We ran r2SCAN+rVV10 on a single Bi adatom at a close-packed step of Cu(100) (remark: this method missed its lab check on metal adatoms) and found that its E_ads(step foot) relative to the gas-phase atom (negative = exothermic) is -3.806 eV.
When the isolated Zr adatom on Ru(0001) at an A step (square microfacet) is calculated with GGA-PBEsol (remark: the same calculation in r2SCAN+rVV10 missed its lab check on metal adatoms), the E_ads(step foot) relative to the gas-phase atom (negative = exothermic) is -8.738 eV.